Simulation summary

Within GGA-PBEsol, trigonal KLiPtF6 (P312, no. 149) is found to have a VRH shear modulus G of 12.45 GPa, a modulus of elasticity (Hill average) of 32.49 GPa, an elastic stiffness constant C<sub>11</sub> of 45.85 GPa, an elastic stiffness constant C<sub>12</sub> of 20.18 GPa and an elastic stiffness constant C<sub>13</sub> of 19.72 GPa.
Within PET-MAD-S 1.6 (machine-learned potential), B3PAsSb (Imm2) is found to have a VRH shear modulus G of 114.3 GPa, a modulus of elasticity (Hill average) of 267.1 GPa, a Poisson's ratio (Hill) of 0.169, a hardness (Vickers, empirical estimate) of 17.25 GPa, a polycrystalline longitudinal sound velocity of 7.547 km/s and a polycrystalline transverse sound velocity of 4.765 km/s.
La2PtRhP2 (P-6m2) was studied in SevenNet-l3i5 (machine-learned potential), where its VRH shear modulus G equals 29.89 GPa, its modulus of elasticity (Hill average) equals 82.41 GPa, its elastic stiffness constant C<sub>11</sub> equals 183.4 GPa, its elastic stiffness constant C<sub>12</sub> equals 137.6 GPa, its elastic stiffness constant C<sub>13</sub> equals 74.34 GPa and its elastic stiffness constant C<sub>33</sub> equals 128.1 GPa.
BaNbNiAs2 (I-4m2) was studied in MACE-MPA-0 (machine-learned potential), where its VRH shear modulus G equals 33.45 GPa, its modulus of elasticity (Hill average) equals 88.39 GPa, its elastic stiffness constant C<sub>11</sub> equals 121.4 GPa, its elastic stiffness constant C<sub>12</sub> equals 55.80 GPa, its elastic stiffness constant C<sub>13</sub> equals 64.62 GPa and its elastic stiffness constant C<sub>33</sub> equals 129.9 GPa.
In<sub>6</sub>AlAs<sub>7</sub> (R3m) was studied in GGA-PBEsol, where its VRH shear modulus G equals 27.66 GPa, its modulus of elasticity (Hill average) equals 71.50 GPa, its elastic stiffness constant C<sub>11</sub> equals 99.72 GPa, its elastic stiffness constant C<sub>12</sub> equals 39.26 GPa, its elastic stiffness constant C<sub>13</sub> equals 32.85 GPa and its elastic stiffness constant C<sub>33</sub> equals 107.5 GPa.
KVBr<sub>6</sub> (F-43m) was studied in GGA-PBEsol, where its VRH shear modulus G equals 2.08 GPa, its modulus of elasticity (Hill average) equals 5.87 GPa, its elastic stiffness constant C<sub>11</sub> equals 11.99 GPa, its elastic stiffness constant C<sub>12</sub> equals 10.20 GPa, its elastic stiffness constant C<sub>44</sub> equals 3.62 GPa and its maximum zone-centre phonon frequency ω<sub>max</sub> of the modelled cell equals 207.8 cm⁻¹.
AgMgZn4 (P-6) was studied in MACE-MPA-0 (machine-learned potential), where its VRH shear modulus G equals 23.02 GPa, its modulus of elasticity (Hill average) equals 61.05 GPa, its maximum zone-centre phonon frequency ω<sub>max</sub> of the modelled cell equals 210.0 cm⁻¹, its Poisson's ratio (Hill) equals 0.326, its polycrystalline longitudinal sound velocity equals 3.634 km/s and its polycrystalline transverse sound velocity equals 1.846 km/s.
α-magnesium dihydride (P4<sub>2</sub>/mnm) was studied in GGA-PBEsol, where its VRH shear modulus G equals 32.92 GPa, its modulus of elasticity (Hill average) equals 81.60 GPa, its elastic stiffness constant C<sub>11</sub> equals 69.27 GPa, its elastic stiffness constant C<sub>12</sub> equals 41.48 GPa and its elastic stiffness constant C<sub>13</sub> equals 31.59 GPa.
Within MACE-MPA-0 (machine-learned potential), BaZnAl<sub>3</sub> (I4mm) is found to have a VRH shear modulus G of 33.49 GPa, a modulus of elasticity (Hill average) of 82.97 GPa, an elastic stiffness constant C<sub>11</sub> of 95.06 GPa, an elastic stiffness constant C<sub>12</sub> of 21.90 GPa, an elastic stiffness constant C<sub>13</sub> of 40.99 GPa and an elastic stiffness constant C<sub>33</sub> of 78.63 GPa.
ordered Sr<sub>0.5</sub>Ca<sub>0.5</sub>Cd (Amm2) was studied in PET-OMat-S (machine-learned potential), where its VRH shear modulus G equals 6.78 GPa, its modulus of elasticity (Hill average) equals 18.40 GPa, its Poisson's ratio (Hill) equals 0.356, its polycrystalline longitudinal sound velocity equals 2.623 km/s, its polycrystalline transverse sound velocity equals 1.240 km/s and its Θ<sub>D</sub> (elastic) equals 129.3 K.
Within PET-MAD-S 1.6 (machine-learned potential), ordered In<sub>0.5</sub>Ga<sub>0.5</sub>Sb<sub>0.75</sub>As<sub>0.25</sub> (C2) is found to have a VRH shear modulus G of 26.49 GPa, a modulus of elasticity (Hill average) of 67.10 GPa, a maximum zone-centre phonon frequency ω<sub>max</sub> of the modelled cell of 231.0 cm⁻¹, a mixing energy relative to InGaAs<sub>2</sub> and InGaSb<sub>2</sub> in the I-42d structure of 12.08 meV/atom, a Poisson's ratio (Hill) of 0.267 and a hardness (Vickers, empirical estimate) of 4.000 GPa.
Within PET-OMat-S+D3(BJ) (machine-learned potential), BaAg<sub>2</sub>HfSe<sub>3</sub>S (P1) is found to have a VRH shear modulus G of 12.21 GPa, a modulus of elasticity (Hill average) of 32.91 GPa, a maximum zone-centre phonon frequency ω<sub>max</sub> of the modelled cell of 351.4 cm⁻¹, a mixing energy relative to BaAg<sub>2</sub>HfSe<sub>4</sub> and BaAg<sub>2</sub>HfS<sub>4</sub> in the I222 structure of 2.227 meV/atom, a Poisson's ratio (Hill) of 0.348 and a polycrystalline longitudinal sound velocity of 2.904 km/s.